## BaLaMnSe3 (Cmcm)
r2SCAN with spin–orbit coupling results
μ_orb of La (spins ∥ a): -0.009 μB
μ_orb of Mn (spins ∥ a): 0.032 μB
Mn orbital magnetic moment (spin quantization axis along b): 0.037 μB

## MnRh4Sn2 (R-3m)
r2SCAN with spin–orbit coupling results
m_L(Mn) with spins along the c direction: 0.022 μB
μ_orb of Mn (spins ∥ a): 0.023 μB

## tetragonal Sr2MnPt3Si4 (strontium manganese platinum silicide) (P-4m2)
r2SCAN with spin–orbit coupling results
m_L(Mn) with spins along the c direction: 0.003 μB
μ_orb of Mn (spins ∥ a): 0.009 μB

## hexagonal Zr6FeIn2 intermetallic (P-62m)
r2SCAN with spin–orbit coupling results
m_L(Fe) with spins along the c direction: 0.034 μB
Fe orbital moment for magnetization along [120]: 0.034 μB

## HfFePt2 (I4/mmm)
r2SCAN with spin–orbit coupling results
m_L(Pt) with spins along the c direction: 0.028 μB
μ_orb of Hf (spins ∥ a): -0.017 μB
μ_orb of Fe (spins ∥ a): 0.046 μB

## monoclinic FeNi6Pd2 intermetallic (C2/m)
r2SCAN with spin–orbit coupling results
μ_orb of Fe (spins ∥ [1 0 0.83]): 0.056 μB
μ_orb of Pd (spins ∥ [1 0 0.83]): 0.025 μB
Fe orbital magnetic moment (spin quantization axis along b): 0.054 μB
Pd orbital magnetic moment (spin quantization axis along b): 0.027 μB

## cubic Mg6MnS8 (magnesium manganese sulfide) (Fm-3m)
r2SCAN with spin–orbit coupling results
m_L(Mn) with spins along the c direction: 0.002 μB
μ_orb of Mn (spins ∥ a): 0.002 μB

## monoclinic Tl3CrSb2Se6 (C2/m)
r2SCAN with spin–orbit coupling results
μ_orb of Cr (spins ∥ [1 0 −0.47]): -0.008 μB
μ_orb of Sb (spins ∥ [1 0 −0.47]): -0.003 μB
Cr orbital magnetic moment (spin quantization axis along b): -0.011 μB
Sb orbital magnetic moment (spin quantization axis along b): -0.002 μB

## hexagonal ScZr3Ti2 intermetallic (P-62m)
r2SCAN with spin–orbit coupling results
μ_orb of Ti (spins ∥ a): -0.020 μB

## Ti2Ni9Ru (P4/mmm)
r2SCAN with spin–orbit coupling results
m_L(Ru) with spins along the c direction: 0.079 μB
μ_orb of Ru (spins ∥ a): 0.072 μB

## tetragonal NiRh3Pt12 intermetallic (P4/mmm)
r2SCAN with spin–orbit coupling results
m_L(Ni) with spins along the c direction: 0.025 μB
Ni orbital moment for magnetization along [110]: -0.013 μB

## tetragonal Mg4MnAu5 intermetallic (P4/mmm)
r2SCAN with spin–orbit coupling results
m_L(Mn) with spins along the c direction: -0.009 μB

## orthorhombic CrAu6Al2 intermetallic (Fmmm)
r2SCAN with spin–orbit coupling results
m_L(Cr) with spins along the c direction: -0.031 μB
Cr orbital magnetic moment (spin quantization axis along b): -0.014 μB

## tetragonal MnCo2 intermetallic (I4/mmm)
r2SCAN with spin–orbit coupling results
m_L(Mn) with spins along the c direction: 0.014 μB
m_L(Co) with spins along the c direction: 0.068 μB
μ_orb of Mn (spins ∥ a): 0.016 μB

## MgMnO2 (R-3m)
r2SCAN with spin–orbit coupling results
μ_orb of Mn (spins ∥ [0.50 1 −0.32]): 0.002 μB
μ_orb of Mn (spins ∥ [0.50 1 0.09]): 0.002 μB

## orthorhombic NbFeP2 (niobium iron phosphide) (Pnma)
r2SCAN with spin–orbit coupling results
Nb orbital magnetic moment (spin quantization axis along b): -0.005 μB
Fe orbital magnetic moment (spin quantization axis along b): 0.056 μB
m_L(Nb) with spins along the c direction: -0.007 μB
m_L(Fe) with spins along the c direction: 0.046 μB

## TaCo3In2 (P4/mmm)
r2SCAN with spin–orbit coupling results
m_L(In) with spins along the c direction: -0.002 μB
μ_orb of In (spins ∥ a): -0.001 μB

## MnZrSe3 (C2/m)
r2SCAN with spin–orbit coupling results
μ_orb of Mn (spins ∥ [−0.89 −0.22 1]): 0.015 μB
μ_orb of Mn (spins ∥ [0.02 1 0.56]): 0.013 μB

## rhombohedral CuMnTeS (R3m)
r2SCAN with spin–orbit coupling results
Mn orbital magnetic moment (spin quantization axis along b): 0.013 μB
Te orbital magnetic moment (spin quantization axis along b): 0.024 μB
μ_orb of Cu (spins ∥ [0.58 0.29 1]): 0.001 μB
μ_orb of Mn (spins ∥ [0.58 0.29 1]): 0.003 μB
μ_orb of Te (spins ∥ [0.58 0.29 1]): 0.012 μB

## trigonal BaRhSbO6 (P312)
r2SCAN with spin–orbit coupling results
m_L(Rh) with spins along the c direction: 0.013 μB
m_L(O) with spins along the c direction: 0.006 μB

## orthorhombic NbVPt2 intermetallic (Cmmm)
r2SCAN with spin–orbit coupling results
μ_orb of V (spins ∥ [1 0.52 0]): 0.014 μB
μ_orb of V (spins ∥ [1 −0.93 0]): -0.003 μB

## trigonal MgMnTeO6 (P-31c)
r2SCAN with spin–orbit coupling results
μ_orb of Mn (spins ∥ [−0.03 0 1]): -0.014 μB
μ_orb of Mn (spins ∥ [1 0 0.01]): -0.013 μB

## Y2MgCrO6 (P-1)
r2SCAN with spin–orbit coupling results
μ_orb of Cr (spins ∥ [1 0.99 0.62]): -0.038 μB
μ_orb of Cr (spins ∥ [1 −0.35 −0.30]): -0.037 μB

## LaMnAs2 (I4/mmm)
r2SCAN with spin–orbit coupling results
m_L(Mn) with spins along the c direction: 0.031 μB
μ_orb of Mn (spins ∥ a): 0.023 μB